First-principles data

formula	case	theory	remark	charge state stable throughout the bandgap of 4H-SiC [e]
O_i near the SiO₂/4H-SiC interface, polar (0001) and (000-1) faces	0.4 Å into the amorphous SiO2 from interface 2, the C face, (000-1), of 4H-SiC against SiO2, bonded to 1 C + 1 Si at charge +1, bonded to 3 Si at charge -2	r2SCAN	one site in one model; shallow levels aren't counted	0.00